NiSi in Pnma, #62, isolated [100] wire in vacuum, 1.5 nm in diameter,, 76 atoms per repeat, as Ni38Si38 by PBEsol on rescaled r²SCAN geometries (remark: not checked against measurements) → energy per atom relative to the bulk crystal at 0 K 0.394 eV atom⁻¹, surface excess energy based on nominal area at 0 K 2.00 J/m²
IrSi in Pnma, #62, free-standing (101) slab, 0.42 nm thick,, 6 atomic layers, both faces Ir-terminated and cut 0.21 Å above the next Si layer by RPBE on rescaled r²SCAN geometries (remark: not checked against measurements; partly reconstructed from the ideal cut) → energy per atom relative to the bulk crystal at 0 K 0.707 eV atom⁻¹, surface excess energy based on nominal area at 0 K 1.63 J/m²
Ru in P6₃/mmc, #194, free-standing (112̄0) slab, 1.35 nm thick,, 10 atomic layers by PBEsol on rescaled r²SCAN geometries (remark: not checked against measurements) → energy per atom relative to the bulk crystal at 0 K 0.479 eV atom⁻¹, surface excess energy based on nominal area at 0 K 3.88 J/m²
CoSi in P213, free-standing 0.66 nm thick (100) film, 12 atomic layers, both faces Co/Si-terminated and cut 0.87 Å above the next Co/Si layer by PBEsol on rescaled r²SCAN geometries (remark: not checked against measurements) → energy per atom relative to the bulk crystal at 0 K 0.454 eV atom⁻¹, surface excess energy based on nominal area at 0 K 2.27 J/m²
ZrN in Fm-3m, free-standing 0.62 nm diameter [111] nanowire, 20 atoms per repeat, as Zr10N10 by PBEsol on rescaled r²SCAN geometries (remark: not checked against measurements) → energy per atom relative to the bulk crystal at 0 K 1.374 eV atom⁻¹, surface excess energy based on nominal area at 0 K 2.88 J/m²
Cu in Fm3̄m, #225, free-standing (111) slab, 1.45 nm thick,, 7 atomic layers by PBEsol on rescaled r²SCAN geometries (remark: not checked against measurements) → energy per atom relative to the bulk crystal at 0 K 0.158 eV atom⁻¹, surface excess energy based on nominal area at 0 K 1.61 J/m²
Co in Fm-3m, free-standing 0.49 nm thick (110) film, 4 atomic layers by r²SCAN on rescaled PBEsol geometries (remark: not checked against measurements) → energy per atom relative to the bulk crystal at 0 K 0.729 eV atom⁻¹, surface excess energy based on nominal area at 0 K 2.68 J/m²
Au in Fm-3m, free-standing 1.17 nm thick (110) film, 8 atomic layers by DFT (r2SCAN) (remark: not checked against measurements) → energy per atom relative to the bulk crystal at 0 K 0.203 eV atom⁻¹, surface excess energy based on nominal area at 0 K 1.08 J/m²
PtAl in P213, free-standing 0.84 nm thick (111) film, 12 atomic layers, unlike faces with the top one Pt-terminated and cut 0.87 Å above the next Al layer by RPBE on rescaled r²SCAN geometries (remark: not checked against measurements) → energy per atom relative to the bulk crystal at 0 K 0.361 eV atom⁻¹, surface excess energy based on nominal area at 0 K 1.64 J/m²
Mo in Im3̄m, #229, isolated [100] wire in vacuum, 1.69 nm in diameter,, 45 atoms per repeat by PBEsol on rescaled r²SCAN geometries (remark: not checked against measurements) → energy per atom relative to the bulk crystal at 0 K 0.776 eV atom⁻¹, surface excess energy based on nominal area at 0 K 3.40 J/m²
Rh in Fm-3m, free-standing 0.56 nm diameter [111] nanowire, 12 atoms per repeat by DFT (r2SCAN) (remark: not checked against measurements; magnetic here, unlike the bulk, perhaps spuriously) → energy per atom relative to the bulk crystal at 0 K 1.624 eV atom⁻¹, surface excess energy based on nominal area at 0 K 2.67 J/m²
Ir in Fm3̄m, #225, free-standing (111) slab, 2.22 nm thick,, 10 atomic layers by DFT (r2SCAN) (remark: not checked against measurements) → energy per atom relative to the bulk crystal at 0 K 0.202 eV atom⁻¹, surface excess energy based on nominal area at 0 K 2.51 J/m²